Calculated properties

[hybrid DFT (HSE06)] SiO2 on 4H-SiC(1-100), C atom (bonded to 3 Si at 1.79 to 1.80 Å; 1.7 Å from the defect's centre; 0.4 Å into the 4H-SiC from the interface) at interstitial H (charge -1; 1.2 Å into the amorphous SiO2 from the interface) in a stack (remark: one small model of the interface; its carriers may lie in a trap of the stack's own; the H stays a proton, with its electrons on the stack's own atoms): q_C (IAO, ground state) = -1.22 e